hexagonal Fr6STe2 (P-62m, No. 189) was studied in r²SCAN+rVV10, where its volume per atom equals 49.1 Å3/atom. Ta6AuC5 (P63/mmc) was studied in r²SCAN, where its shear modulus μ equals 140 GPa and its Young's modulus (Y) equals 361 GPa. hexagonal CuLiS (P6_3/mmc, No. 194) was studied in r²SCAN, where its ΔE_f equals -0.80 eV/atom. an orthorhombic MgPSSc(011) slab (Pnma, No. 62) was studied in r²SCAN+rVV10, where its specific surface energy equals 0.99 J m⁻². Within r²SCAN, hexagonal K3Nb2O9Os (P6_3/mmc, No. 194) is found to have a net magnetization of 0.00 Bohr magnetons per atom. tetragonal GeMn6Si (P4/mmm, No. 123) was studied in r²SCAN, where its density equals 7.19 g/cm³, its energy relative to competing phases equals 0 meV per atom, its cohesive energy per atom equals 3.71 eV/atom and its density of states at the Fermi level equals 0.43 per eV per atom. monoclinic Fe6Ge8Rh2ThY3 (Cm, No. 8) was studied in r²SCAN, where its maximum on-site magnetic moment equals 2.75 Bohr magnetons, its net magnetization equals 0.00 T, its magnitude of the spin polarisation P at the Fermi energy equals 0.00 % and its lowest energy among non-FM spin configurations, referenced to FM equals -9 meV per magnetic atom. tetragonal Ni2O4V (I4_1/amd, No. 141) (double counting: following, bands: pbesol, kelvin: 600) was studied in PBEsol+DMFT at 600 K, paramagnetic, where its paramagnetic DFT+DMFT gap equals 0.0 eV, its largest dynamically screened local magnetic moment along a single axis in the paramagnetic phase (DMFT) equals 1.86 Bohr magnetons and its maximum root-mean-square z component of the instantaneous local moment in DMFT equals 1.90 Bohr magnetons.